First-principles data

We ran r²SCAN+rVV10 on BaSb<sub>3</sub>Zn<sub>3</sub> in #176 and found that its principal EFG component V<sub>zz</sub> at the Ba site is -5.39 ×10²¹ V/m², its (V<sub>xx</sub> − V<sub>yy</sub>)/V<sub>zz</sub> at the Ba site is 0.00, its magnitude of the Ba quadrupole coupling constant is 30.8 MHz, its highest pure quadrupole resonance frequency of barium is 15.4 MHz, its principal EFG component V<sub>zz</sub> at the Zn site is 2.36 ×10²¹ V/m² and its (V<sub>xx</sub> − V<sub>yy</sub>)/V<sub>zz</sub> at the Zn site is 0.49. When NbNiRh<sub>2</sub> in #123 is calculated with DFT (r2SCAN), the principal EFG component V<sub>zz</sub> at the Nb site is -0.74 ×10²¹ V/m², the (V<sub>xx</sub> − V<sub>yy</sub>)/V<sub>zz</sub> at the Nb site is 0.00, the magnitude of the Nb quadrupole coupling constant is 5.71 MHz, the highest pure quadrupole resonance frequency of niobium is 0.952 MHz, the principal EFG component V<sub>zz</sub> at the Ni site is -1.30 ×10²¹ V/m² and the (V<sub>xx</sub> − V<sub>yy</sub>)/V<sub>zz</sub> at the Ni site is 0.00. When PdRuScZn in #47 is calculated with DFT (r2SCAN), the principal EFG component V<sub>zz</sub> at the Sc site is 1.53 ×10²¹ V/m², the (V<sub>xx</sub> − V<sub>yy</sub>)/V<sub>zz</sub> at the Sc site is 0.75, the magnitude of the Sc quadrupole coupling constant is 8.16 MHz, the highest pure quadrupole resonance frequency of scandium is 1.64 MHz, the principal EFG component V<sub>zz</sub> at the Ru site is 5.91 ×10²¹ V/m² and the (V<sub>xx</sub> − V<sub>yy</sub>)/V<sub>zz</sub> at the Ru site is 0.91. We ran r²SCAN+rVV10 on Ba6PSe2Cl3 in C2/m and found that its principal EFG component V<sub>zz</sub> at the P site is 0.86 ×10²¹ V/m², its (V<sub>xx</sub> − V<sub>yy</sub>)/V<sub>zz</sub> at the P site is 0.01, its principal EFG component V<sub>zz</sub> at the Se site is 2.55 ×10²¹ V/m² and its (V<sub>xx</sub> − V<sub>yy</sub>)/V<sub>zz</sub> at the Se site is 0.05. When Ag<sub>2</sub>Au<sub>4</sub>CaSn in #166 is calculated with DFT (r2SCAN), the principal EFG component V<sub>zz</sub> at the Sn site is -4.21 ×10²¹ V/m² and the (V<sub>xx</sub> − V<sub>yy</sub>)/V<sub>zz</sub> at the Sn site is 0.00. We ran DFT (r2SCAN) on MnHC<sub>2</sub>O<sub>3</sub> in #14 and found that its principal EFG component V<sub>zz</sub> at the Mn site is 3.72 ×10²¹ V/m², its (V<sub>xx</sub> − V<sub>yy</sub>)/V<sub>zz</sub> at the Mn site is 0.11, its magnitude of the Mn quadrupole coupling constant is 29.7 MHz, its highest pure quadrupole resonance frequency of manganese is 8.89 MHz, its principal EFG component V<sub>zz</sub> at the H site is 3.91 ×10²¹ V/m² and its (V<sub>xx</sub> − V<sub>yy</sub>)/V<sub>zz</sub> at the H site is 0.01. When BiF<sub>6</sub>Fr in #148 is calculated with DFT (r2SCAN), the principal EFG component V<sub>zz</sub> at the Fr site is 11.1 ×10²¹ V/m², the (V<sub>xx</sub> − V<sub>yy</sub>)/V<sub>zz</sub> at the Fr site is 0.00, the principal EFG component V<sub>zz</sub> at the Bi site is -4.45 ×10²¹ V/m², the (V<sub>xx</sub> − V<sub>yy</sub>)/V<sub>zz</sub> at the Bi site is 0.00, the magnitude of the Bi quadrupole coupling constant is 45.4 MHz and the highest pure quadrupole resonance frequency of bismuth is 7.57 MHz. When Ba2LaTaO6 in P21/c is calculated with DFT (r2SCAN), the principal EFG component V<sub>zz</sub> at the Ba site is -6.38 ×10²¹ V/m², the (V<sub>xx</sub> − V<sub>yy</sub>)/V<sub>zz</sub> at the Ba site is 0.60, the magnitude of the Ba quadrupole coupling constant is 36.4 MHz, the highest pure quadrupole resonance frequency of barium is 19.3 MHz, the principal EFG component V<sub>zz</sub> at the La site is -4.86 ×10²¹ V/m² and the (V<sub>xx</sub> − V<sub>yy</sub>)/V<sub>zz</sub> at the La site is 0.68. When BaLa<sub>3</sub>Ru in #12 is calculated with DFT (r2SCAN), the principal EFG component V<sub>zz</sub> at the Ba site is -2.58 ×10²¹ V/m², the (V<sub>xx</sub> − V<sub>yy</sub>)/V<sub>zz</sub> at the Ba site is 0.02, the magnitude of the Ba quadrupole coupling constant is 14.7 MHz, the highest pure quadrupole resonance frequency of barium is 7.36 MHz, the principal EFG component V<sub>zz</sub> at the Ru site is 7.32 ×10²¹ V/m² and the (V<sub>xx</sub> − V<sub>yy</sub>)/V<sub>zz</sub> at the Ru site is 0.85. We ran DFT (r2SCAN) on Bi<sub>2</sub>ClO<sub>4</sub>Sc in #123 and found that its principal EFG component V<sub>zz</sub> at the Bi site is -30.3 ×10²¹ V/m², its (V<sub>xx</sub> − V<sub>yy</sub>)/V<sub>zz</sub> at the Bi site is 0.00, its magnitude of the Bi quadrupole coupling constant is 310 MHz, its highest pure quadrupole resonance frequency of bismuth is 51.6 MHz, its principal EFG component V<sub>zz</sub> at the Sc site is 0.072 ×10²¹ V/m² and its (V<sub>xx</sub> − V<sub>yy</sub>)/V<sub>zz</sub> at the Sc site is 0.00. When Rh2VGe in Pmmn is calculated with DFT (r2SCAN), the principal EFG component V<sub>zz</sub> at the Rh site is -2.60 ×10²¹ V/m², the (V<sub>xx</sub> − V<sub>yy</sub>)/V<sub>zz</sub> at the Rh site is 0.56, the principal EFG component V<sub>zz</sub> at the V site is -2.46 ×10²¹ V/m², the (V<sub>xx</sub> − V<sub>yy</sub>)/V<sub>zz</sub> at the V site is 0.57, the magnitude of the V quadrupole coupling constant is 3.10 MHz and the highest pure quadrupole resonance frequency of vanadium is 0.641 MHz. We ran DFT (r2SCAN) on Pt2AgAu in P4mm and found that its principal EFG component V<sub>zz</sub> at the Ag site is -2.45 ×10²¹ V/m² and its (V<sub>xx</sub> − V<sub>yy</sub>)/V<sub>zz</sub> at the Ag site is 0.00. We ran DFT (r2SCAN) on SrFeIrAs2 in I-4m2 and found that its principal EFG component V<sub>zz</sub> at the As site is -5.02 ×10²¹ V/m², its (V<sub>xx</sub> − V<sub>yy</sub>)/V<sub>zz</sub> at the As site is 0.84, its magnitude of the As quadrupole coupling constant is 37.7 MHz and its highest pure quadrupole resonance frequency of arsenic is 21.0 MHz. When Ca<sub>2</sub>O<sub>2</sub>SbSe<sub>2</sub> in #12 is calculated with DFT (r2SCAN), the principal EFG component V<sub>zz</sub> at the Ca site is 3.17 ×10²¹ V/m², the (V<sub>xx</sub> − V<sub>yy</sub>)/V<sub>zz</sub> at the Ca site is 0.97, the magnitude of the Ca quadrupole coupling constant is 3.13 MHz, the highest pure quadrupole resonance frequency of calcium is 0.602 MHz, the principal EFG component V<sub>zz</sub> at the Sb site is -6.56 ×10²¹ V/m² and the (V<sub>xx</sub> − V<sub>yy</sub>)/V<sub>zz</sub> at the Sb site is 0.75. We ran DFT (r2SCAN) on AsB<sub>3</sub>La<sub>4</sub>Rh<sub>12</sub> in #229 and found that its principal EFG component V<sub>zz</sub> at the La site is -0.55 ×10²¹ V/m², its (V<sub>xx</sub> − V<sub>yy</sub>)/V<sub>zz</sub> at the La site is 0.00, its magnitude of the La quadrupole coupling constant is 2.75 MHz, its highest pure quadrupole resonance frequency of lanthanum is 0.588 MHz, its principal EFG component V<sub>zz</sub> at the B site is -0.50 ×10²¹ V/m² and its (V<sub>xx</sub> − V<sub>yy</sub>)/V<sub>zz</sub> at the B site is 0.00. We ran DFT (r2SCAN) on L12 PbPt<sub>3</sub> in #221 and found that its principal EFG component V<sub>zz</sub> at the Pb site is 0.00 ×10²¹ V/m².